MnNiZn in Imm2, #44 by r2SCAN => Mn 3d projected DOS at the Fermi level (states/eV per Mn atom) 0.20, Ni 3d projected DOS at the Fermi level (states/eV per Ni atom) 0.38, Zn 3d projected DOS at the Fermi level (states/eV per Zn atom) 0.006
C12H16FNO5 in P21 by r2SCAN+rVV10 => H–O nearest-neighbor distance 0.97 angstrom, H–N nearest-neighbor distance 1.02 angstrom, C–H nearest-neighbor distance 1.08 angstrom, C–F nearest-neighbor distance 1.36 angstrom, C–N nearest-neighbor distance 1.38 angstrom, C–O nearest-neighbor distance 1.42 angstrom
SrCu2Al9 in I41/amd, #141 by r2SCAN => mean atoms-in-molecules (AIM) basin volume for Sr 18.6 Å³, mean atoms-in-molecules (AIM) basin volume for Cu 20.7 Å³, mean atoms-in-molecules (AIM) basin volume for Al 16.1 Å³
Rb2WF8 in Imm2 by r2SCAN => convex hull distance ΔE_hull 0.0 meV atom⁻¹, crystal binding energy relative to isolated atoms 4.52 eV per atom, density 4.68 g/cc, spin-orbit-corrected formation energy per atom -3.011 eV per atom
InSiPo in R-3m, #166 by r2SCAN+rVV10 => basal-plane hole effective mass 1.1 m_e, c-axis hole effective mass 0.14 m_e
Sc5Pt6In in Immm, #71 by r2SCAN => bulk elastic modulus 148 GPa
CaYAuSe3 in Pnma, #62 by r2SCAN => formation energy from the elements -1.6 eV per atom
Cs2CuHgBr6 in I4/mmm, #139 by r2SCAN+U+rVV10 => volume per atom 33 Å^3/atom